a-InGaO (In:Ga = 1:2), O atom (neighbours Ga at 1.97 Å (which has 5 O), In at 2.15 Å (5 O), Ga at 2.15 Å (6 O), In at 2.28 Å (6 O)), quenched sample no. 1, free of defects, convolved with a 1 eV broadening function, energies calibrated on the observed peak of ZnO / r2SCAN with a full core hole (remark: such values missed their lab check; a learned potential made the glass) / onset of the O K-edge absorption (where the cross-section reaches 0.25 Mb): 532.20 eV / centroid of the O K-edge absorption (over 528 to 548 eV): 538.13 eV / peak energy of the O K-edge absorption (1st of 4 peaks): 534.0 eV / peak energy of the O K-edge absorption (2nd of 4 peaks): 535.5 eV / peak energy of the O K-edge absorption (3rd of 4 peaks): 539.4 eV / peak energy of the O K-edge absorption (4th of 4 peaks): 542.4 eV
amorphous mixed oxide of indium, gallium and zinc in the atomic proportions 2:1:3, O atom (neighbours Zn at 1.94 Å (which has 5 O), Zn at 1.95 Å (4 O), Zn at 1.98 Å (4 O), Ga at 2.24 Å (5 O)), quenched sample no. 5, free of defects, convolved with a 1 eV broadening function, energies calibrated on the observed peak of ZnO / LAK with a full core hole on r2SCAN geometries (remark: such values missed their lab check; a learned potential made the glass) / onset of the O K-edge absorption (where the cross-section reaches 0.25 Mb): 531.91 eV / centroid of the O K-edge absorption (over 528 to 548 eV): 538.51 eV / peak energy of the O K-edge absorption (1st of 2 peaks): 534.5 eV / peak energy of the O K-edge absorption (2nd of 2 peaks): 541.9 eV
a-GaZnO (Ga:Zn = 1:5), O atom (of a hydroxyl; neighbours Zn at 1.98 Å (which has 4 O), Zn at 2.02 Å (4 O), Zn at 2.03 Å (4 O); H at 1.008 Å; 1.01 Å from the defect) at interstitial H (charge +1; as a hydroxyl; nearest metals Zn at 2.4 Å, Zn at 2.5 Å, Zn at 2.5 Å, Zn at 2.6 Å and Zn at 2.6 Å), broadening of 1 eV, energy axis shifted so the ZnO peak matches experiment / r2SCAN with half a core hole (remark: such values missed their lab check; a learned potential made the glass) / onset of the O K-edge absorption (where the cross-section reaches 0.25 Mb): 533.70 eV / centroid of the O K-edge absorption (over 528 to 548 eV): 540.43 eV / peak energy of the O K-edge absorption (1st of 3 peaks): 536.6 eV / peak energy of the O K-edge absorption (2nd of 3 peaks): 540.3 eV / peak energy of the O K-edge absorption (3rd of 3 peaks): 546.2 eV
low-density non-crystalline InGaZnO<sub>4</sub> (mass density 4.75 g/cm³), O atom (neighbours Ga at 1.94 Å (which has 4 O), Zn at 2.00 Å (4 O), In at 2.17 Å (5 O), In at 2.25 Å (5 O); 1.8 Å from the defect) at an O vacancy (charge +2; the missing O was bonded to 2 In and 1 Ga; nearest metals Ga at 1.7 Å, In at 2.5 Å, In at 2.7 Å, Zn at 3.1 Å and In at 3.4 Å), broadening of 1 eV, energy axis shifted so the ZnO peak matches experiment / r2SCAN with a full core hole (remark: such values missed their lab check; a learned potential made the glass) / onset of the O K-edge absorption (where the cross-section reaches 0.25 Mb): 532.10 eV / centroid of the O K-edge absorption (over 528 to 548 eV): 538.56 eV / peak energy of the O K-edge absorption (1st of 3 peaks): 533.9 eV / peak energy of the O K-edge absorption (2nd of 3 peaks): 537.8 eV / peak energy of the O K-edge absorption (3rd of 3 peaks): 546.6 eV